With PBEsol, we obtain for rhombohedral Sc2NS (#160) a calculated VBM–CBM gap of 0.00 eV. With EAM (force field), we obtain for hexagonal AlCuNiTi (#187) a lowest optical phonon frequency at Γ (imaginary shown as negative) of 74.37 cm^-1. With PBEsol, we obtain for tetragonal V2ScYO8 (#82) a G_H of 55.39 GPa, an E_Hill of 149.1 GPa, a highest phonon frequency at q = 0 for the cell used in the calculation of 823.7 cm^-1, a ΔH_mix relative to ScVO4 (I41/a) and YVO4 (I41/a) of 11.07 meV atom⁻¹, a Voigt-Reuss-Hill Poisson ratio ν_VRH of 0.346 and a polycrystalline longitudinal sound velocity of 7.162 km/s. With r2SCAN, we obtain for rhombohedral Sn2Pb3S2Se3 (#160) a lowest optical phonon frequency at Γ (imaginary shown as negative) of -35.36 cm^-1. With rVV10, we obtain for hexagonal MoTiW2Te8 (#187) (uniaxial strain ∥ [11-20]: +1.5%) a mean atomic volume of 27.2 Å³/atom. Calculations on orthorhombic sodium tin bromide (#36) with r²SCAN+rVV10 yield a unit cell dimension a of 4.258 Å, a b-axis length of 20.44 Å, a cell length c of 7.258 Å, a mass density of 4.011 g cm⁻³, a nearest-neighbor distance averaged over all atoms of 2.852 Å and a shortest Sn nearest-neighbour distance of 2.711 Å. With PBEsol, we obtain for tetragonal In2ZnZr (#123) (at a pressure of 1.5 GPa) a lowest optical phonon frequency at Γ (imaginary shown as negative) of 111.5 cm^-1. With r2SCAN, we obtain for rhombohedral ordered BaMg1.5Zn0.5 (#166) a (ρλ)_c of 11.88 10⁻¹⁶ Ω m². With HSE06, we obtain for Sc6Ga2O (Fm-3m) a mean density of states in a window of roughly ±0.2 eV centred on E_F of 0.817 states/eV per atom. Calculations on B19 TiPt (Pmma) (+1.12% shear strain between [100] and [010]) with r²SCAN+rVV10 yield a mean density of states in a window of roughly ±0.2 eV centred on E_F of 0.853 states/eV per atom, an average v_F of 3.737 10⁵ m/s, a strain energy of 0.443 meV atom⁻¹ and a τ of 0.824 GPa. Calculations on hexagonal Fe3SnGe2 (#191) (uniaxially strained by -1.5% along [11-20], zero transverse strain) with PBEsol yield a lowest optical phonon frequency at Γ (imaginary shown as negative) of 86.73 cm^-1. Calculations on ZnSiO3 (P-1) with HSE06 (remark: without LO-TO splitting) yield a highest optical phonon frequency at Γ of 977 cm^-1. Calculations on monoclinic gadolinium pyrosilicate (#12) (biaxially strained by -0.75% in the (100) plane) with MACE-MPA-0 (machine-learned potential) yield a strain energy of 0.897 meV atom⁻¹ and a ⟨σ_∥⟩ (tension positive) of -1.386 GPa. With HSE06, we obtain for TiPdGe (F-43m) (+1.5% biaxial strain in the (110) plane, other dimensions held) a calculated minimum direct energy gap of 1.900 eV, a strain energy of 8.395 meV atom⁻¹ and a ⟨σ_∥⟩ (tension positive) of 4.857 GPa. Calculations on SrHgSi (P63/mmc) (+2.4% uniaxial strain along [0001], other dimensions held) with PBEsol yield a lowest optical phonon frequency at Γ (imaginary shown as negative) of 45.42 cm^-1. Calculations on cubic ordered Ga0.75Al0.25N (#215) (ε_biax = +2.4% in the (001) plane, all other strains zero) with r2SCAN yield a nearest-neighbor distance averaged over all atoms of 1.945 Å, a shortest N nearest-neighbour distance of 1.922 Å and a longest N–X distance (X = first-shell neighbor) of 1.983 Å. Calculations on monoclinic Ti4As4TeSe3 (#5) with PET-MAD-S 1.6 (machine-learned potential) yield a G_H of 60.89 GPa, an E_Hill of 149.9 GPa, a highest phonon frequency at q = 0 for the cell used in the calculation of 306.9 cm^-1, a ΔH_mix relative to TiAsTe (Immm) and TiAsSe (Immm) of 11.56 meV atom⁻¹, a Voigt-Reuss-Hill Poisson ratio ν_VRH of 0.231 and a polycrystalline longitudinal sound velocity of 5.257 km/s. With r²SCAN+D3(BJ), we obtain for In3GaTeSe2S (Cm) a conduction-band effective mass of 0.17 m_0. Calculations on rhombohedral ordered In0.125Ga0.875Sb (#160) with SOGGA yield a calculated VBM–CBM gap of 0.00 eV. With r2SCAN, we obtain for hexagonal Ti2Hf (#189) a mean atomic volume of 19.0 Å³/atom. With vdW-DF-C09, we obtain for rhombohedral InNbO2 (#166) a mean density of states in a window of roughly ±0.2 eV centred on E_F of 0.472 states/eV per atom and an average v_F of 4.887 10⁵ m/s. With LDA, we obtain for GaMo2C MAX phase (#194) a ΔE_f of -0.19 eV/atom. With r²SCAN+rVV10+SOC, we obtain for monoclinic Ir7NiTa4 (#12) (biaxially strained by -1% in the (001) plane) a mean density of states in a window of roughly ±0.4 eV centred on E_F of 0.522 states/eV per atom, a strain energy of 5.194 meV atom⁻¹ and a ⟨σ_∥⟩ (tension positive) of -5.747 GPa. Calculations on cubic indium bismuthide (#216) with HISS yield a mean density of states in a window of roughly ±0.4 eV centred on E_F of 0.048 states/eV per atom and a highest phonon frequency at q = 0 for the cell used in the calculation of 153.3 cm^-1. Calculations on orthorhombic ordered InTe0.5S0.5 (#31) with B3LYP yield a calculated minimum direct energy gap of 2.261 eV. Calculations on TlMgScCl6 (P312) with PET-OMat-S (machine-learned potential) yield a G_H of 7.64 GPa, an E_Hill of 20.09 GPa, an elastic modulus C11 of 39.27 GPa, an elastic modulus C12 of 17.12 GPa, an elastic modulus C13 of 12.00 GPa and an elastic modulus C33 of 17.86 GPa. Calculations on tetragonal AlRu3Ta2 (#123) with SevenNet-l3i5 (machine-learned potential) yield a ΔE_f of -0.55 eV/atom. Calculations on tetragonal WMoGa2O8F2 (#115) (uniaxial strain ∥ [100]: +0.8%) with HSE06 yield a calculated minimum direct energy gap of 4.907 eV, a strain energy of 0.461 meV atom⁻¹ and a uniaxial stress (+ tensile, − compressive) of 1.424 GPa. With LDA, we obtain for rhombohedral SrCaNF (#160) a calculated minimum direct energy gap of 1.760 eV. With r2SCAN, we obtain for orthorhombic In2ScN3 (#44) a ΔE_f of -0.70 eV/atom. With PBEsol, we obtain for W2Ni (Cmmm) a mean density of states in a window of roughly ±0.2 eV centred on E_F of 0.721 states/eV per atom, a G_H of 96.23 GPa, an E_Hill of 260.0 GPa, a Voigt-Reuss-Hill Poisson ratio ν_VRH of 0.351, a polycrystalline longitudinal sound velocity of 4.971 km/s and a transverse sound velocity v_t of the polycrystalline aggregate of 2.382 km/s. With LDA, we obtain for rhombohedral ordered Ga0.4Al0.6P (#160) (at a pressure of 4 GPa) a calculated minimum direct energy gap of 2.069 eV.